compound & space group & theory & AIMD crystal volume at the calculated melting temperature [Å³ per atom] \\
\hline
DyAl & Pm-3m & ab initio molecular dynamics (r2SCAN, at a learned potential's melting point) & 24.33 \\
Nd$_3$CuSi$_3$ & Imm2, no. 44 & ab initio molecular dynamics (r2SCAN, at a learned potential's melting point) & 24.01 \\
Pr$_3$NiSi$_3$ & Imm2, no. 44 & ab initio molecular dynamics (r2SCAN, at a learned potential's melting point) & 24.10 \\
Heusler LiNi2Ge & Fm-3m & ab initio molecular dynamics (r2SCAN, at a learned potential's melting point) & 11.75 \\
Y2Ru & I4/mcm & ab initio molecular dynamics (r2SCAN, at a learned potential's melting point) & 25.34 \\
CaAu$_6$Bi$_2$ & P3m1, no. 156 & ab initio molecular dynamics (r2SCAN, at a learned potential's melting point) & 22.10 \\